Within PBEsol+DMFT, L21 ZrCo2Al (in the ZrCo2Ga lattice) is found to have a largest long-lived d-shell local moment in the paramagnetic state of 0.384 Bohr magnetons, a largest unscreened (instantaneous) d-shell local moment of 1.427 Bohr magnetons and a quasi-particle mass in units of the bare band mass of 1.715.
Within PBEsol+DMFT, ZrMnTe4 in No. 164 is found to have a largest long-lived d-shell local moment in the paramagnetic state of 3.213 Bohr magnetons and a largest unscreened (instantaneous) d-shell local moment of 3.423 Bohr magnetons.
Ta2VWN4 in No. 156 (ε_biax = -3.6% in the (0001) plane) was studied in PBEsol+DMFT, where its largest long-lived d-shell local moment in the paramagnetic state equals 0.030 Bohr magnetons, its largest unscreened (instantaneous) d-shell local moment equals 1.673 Bohr magnetons and its quasi-particle mass in units of the bare band mass equals 1.044.
Within PBEsol+DMFT, Na2RuBr6 in R-3 (on the lattice of Ag2RuBr6) is found to have a largest long-lived d-shell local moment in the paramagnetic state of 1.747 Bohr magnetons and a largest unscreened (instantaneous) d-shell local moment of 2.144 Bohr magnetons.
ZrNbV2N4 in P4/mmm was studied in PBEsol+DMFT, where its largest long-lived d-shell local moment in the paramagnetic state equals 2.326 Bohr magnetons and its largest unscreened (instantaneous) d-shell local moment equals 2.631 Bohr magnetons.
Within PBEsol+DMFT, Zr2CoSi3 in No. 194 is found to have a largest long-lived d-shell local moment in the paramagnetic state of 0.100 Bohr magnetons, a largest unscreened (instantaneous) d-shell local moment of 1.368 Bohr magnetons and a quasi-particle mass in units of the bare band mass of 1.096.
CrGeAl2 in No. 139 was studied in PBEsol+DMFT, where its largest long-lived d-shell local moment in the paramagnetic state equals 1.828 Bohr magnetons and its largest unscreened (instantaneous) d-shell local moment equals 2.568 Bohr magnetons.
Within PBEsol+DMFT, C6Br4O6Ru2 in No. 12 is found to have a largest long-lived d-shell local moment in the paramagnetic state of 0.050 Bohr magnetons and a largest unscreened (instantaneous) d-shell local moment of 1.402 Bohr magnetons.
BaAg2MnS4 in No. 23 (shear strain of +0.75% between the [001] and [100] directions) was studied in PBEsol+DMFT, where its largest long-lived d-shell local moment in the paramagnetic state equals 3.310 Bohr magnetons and its largest unscreened (instantaneous) d-shell local moment equals 3.534 Bohr magnetons.
Within PBEsol+DMFT, Fe5In in No. 65 is found to have a largest long-lived d-shell local moment in the paramagnetic state of 2.317 Bohr magnetons and a largest unscreened (instantaneous) d-shell local moment of 2.622 Bohr magnetons.
MnFe4Al3 in No. 123 was studied in PBEsol+DMFT, where its largest long-lived d-shell local moment in the paramagnetic state equals 1.740 Bohr magnetons, its largest unscreened (instantaneous) d-shell local moment equals 2.518 Bohr magnetons and its quasi-particle mass in units of the bare band mass equals 2.456.
Within PBEsol+DMFT, SrRh4P3 in No. 123 (shear strain of +3.6% between the [110] and [001] directions) is found to have a largest long-lived d-shell local moment in the paramagnetic state of 0.017 Bohr magnetons, a largest unscreened (instantaneous) d-shell local moment of 1.199 Bohr magnetons and a quasi-particle mass in units of the bare band mass of 1.059.
Within PBEsol+DMFT, TaTiVZrS8 in No. 10 is found to have a largest long-lived d-shell local moment in the paramagnetic state of 1.733 Bohr magnetons, a largest unscreened (instantaneous) d-shell local moment of 2.287 Bohr magnetons and a quasi-particle mass in units of the bare band mass of 3.033.
Within PBEsol+DMFT, CsTiS2 in R3m is found to have a largest long-lived d-shell local moment in the paramagnetic state of 0.567 Bohr magnetons, a largest unscreened (instantaneous) d-shell local moment of 1.542 Bohr magnetons and a quasi-particle mass in units of the bare band mass of 1.649.
Within PBEsol+DMFT, MnFeCo3Ni2Pd in No. 15 is found to have a largest long-lived d-shell local moment in the paramagnetic state of 3.540 Bohr magnetons and a largest unscreened (instantaneous) d-shell local moment of 3.700 Bohr magnetons.
CoSbS (cobalt sulfoantimonide) in No. 14 was studied in PBEsol+DMFT, where its largest long-lived d-shell local moment in the paramagnetic state equals 0.045 Bohr magnetons, its largest unscreened (instantaneous) d-shell local moment equals 1.337 Bohr magnetons and its quasi-particle mass in units of the bare band mass equals 1.217.
Cs2RhBr5 in No. 123 (in the Cs2RhCl5 lattice) was studied in PBEsol+DMFT, where its largest long-lived d-shell local moment in the paramagnetic state equals 0.207 Bohr magnetons and its largest unscreened (instantaneous) d-shell local moment equals 1.159 Bohr magnetons.
Within PBEsol+DMFT, ScCr2Ge2 in No. 139 (ε_biax = -0.5% in the (001) plane) is found to have a largest long-lived d-shell local moment in the paramagnetic state of 2.665 Bohr magnetons and a largest unscreened (instantaneous) d-shell local moment of 3.182 Bohr magnetons.
TiWO5 in No. 15 was studied in PBEsol+DMFT, where its largest long-lived d-shell local moment in the paramagnetic state equals 0.041 Bohr magnetons and its largest unscreened (instantaneous) d-shell local moment equals 1.200 Bohr magnetons.
Within PBEsol+DMFT, ZrGa2-type TiAl2 is found to have a largest long-lived d-shell local moment in the paramagnetic state of 0.109 Bohr magnetons, a largest unscreened (instantaneous) d-shell local moment of 1.650 Bohr magnetons and a quasi-particle mass in units of the bare band mass of 1.152.
Within PBEsol+DMFT, MoCu5 in No. 65 is found to have a largest long-lived d-shell local moment in the paramagnetic state of 0.403 Bohr magnetons, a largest unscreened (instantaneous) d-shell local moment of 1.858 Bohr magnetons and a quasi-particle mass in units of the bare band mass of 1.223.
α-diiron trioxide (shear strain of +1.12% between the [11-20] and [0001] directions) was studied in PBEsol+DMFT, where its largest long-lived d-shell local moment in the paramagnetic state equals 4.714 Bohr magnetons and its largest unscreened (instantaneous) d-shell local moment equals 4.740 Bohr magnetons.
BaMn2NP in Cmcm (at 7.5 GPa) was studied in PBEsol+DMFT (remark: not the ground state), where its largest long-lived d-shell local moment in the paramagnetic state equals 1.635 Bohr magnetons, its largest unscreened (instantaneous) d-shell local moment equals 2.535 Bohr magnetons and its quasi-particle mass in units of the bare band mass equals 3.506.
Within PBEsol+DMFT, V3Ir2 in No. 123 is found to have a largest long-lived d-shell local moment in the paramagnetic state of 0.381 Bohr magnetons, a largest unscreened (instantaneous) d-shell local moment of 1.883 Bohr magnetons and a quasi-particle mass in units of the bare band mass of 1.282.
Within PBEsol+DMFT, V6C3B in No. 146 (in the V6C3N lattice) is found to have a largest long-lived d-shell local moment in the paramagnetic state of 0.127 Bohr magnetons, a largest unscreened (instantaneous) d-shell local moment of 1.788 Bohr magnetons and a quasi-particle mass in units of the bare band mass of 1.239.
L12 TaCo3 in Pm-3m (-1.5% uniaxial strain along [111]) was studied in PBEsol+DMFT, where its largest long-lived d-shell local moment in the paramagnetic state equals 0.206 Bohr magnetons, its largest unscreened (instantaneous) d-shell local moment equals 1.437 Bohr magnetons and its quasi-particle mass in units of the bare band mass equals 1.478.
Within PBEsol+DMFT, K2Cu2CrTe4 in No. 12 is found to have a largest long-lived d-shell local moment in the paramagnetic state of 3.499 Bohr magnetons and a largest unscreened (instantaneous) d-shell local moment of 3.693 Bohr magnetons.
Within PBEsol+DMFT, Pt4NiCu5 in No. 123 (ε_biax = -1% in the (001) plane) is found to have a largest long-lived d-shell local moment in the paramagnetic state of 0.432 Bohr magnetons, a largest unscreened (instantaneous) d-shell local moment of 1.001 Bohr magnetons and a quasi-particle mass in units of the bare band mass of 1.213.
Within PBEsol+DMFT, PtMo2Te3Se3 in R3 is found to have a largest long-lived d-shell local moment in the paramagnetic state of 0.864 Bohr magnetons, a largest unscreened (instantaneous) d-shell local moment of 2.051 Bohr magnetons and a quasi-particle mass in units of the bare band mass of 1.681.
Within PBEsol+DMFT, FePd2Se2 in No. 72 (under uniaxial strain of -2.4% in the [010] direction) is found to have a largest long-lived d-shell local moment in the paramagnetic state of 0.550 Bohr magnetons, a largest unscreened (instantaneous) d-shell local moment of 1.873 Bohr magnetons and a quasi-particle mass in units of the bare band mass of 1.573.
Within PBEsol+DMFT, Ca3Fe2O4Cl2 in No. 139 (in the Sr3Fe2O4Cl2 lattice) is found to have a largest long-lived d-shell local moment in the paramagnetic state of 3.805 Bohr magnetons and a largest unscreened (instantaneous) d-shell local moment of 3.842 Bohr magnetons.
MnAuAg in No. 107 was studied in PBEsol+DMFT, where its largest long-lived d-shell local moment in the paramagnetic state equals 3.833 Bohr magnetons and its largest unscreened (instantaneous) d-shell local moment equals 3.920 Bohr magnetons.